Calculated properties

DFT (r2SCAN) run on Sn5Ag3Ca6 in No. 8 finished: theoretical E_gap = 0.00 eV
r2SCAN+rVV10 run on C5H5BBrNO2 in P21/c finished: theoretical E_gap = 3.73 eV
hybrid DFT (HSE06) run on cobalt(IV) oxide in No. 62 finished: theoretical E_gap = 1.66 eV
hybrid DFT (HSE06) run on Na5PuO4 in C2/m finished: theoretical E_gap = 0.32 eV
hybrid DFT (HSE06) run on IrSm2K2O7 in No. 167 (remark: 4f levels left out) finished: theoretical E_gap = 1.95 eV
hybrid DFT (HSE06) run on disodium dithionate in No. 162 finished: theoretical E_gap = 6.53 eV
r2SCAN+rVV10 run on Cd3HgSe4 in No. 31 finished: theoretical E_gap = 0.64 eV
hybrid DFT (HSE06) run on BeCu2Br4 in No. 121 finished: theoretical E_gap = 3.62 eV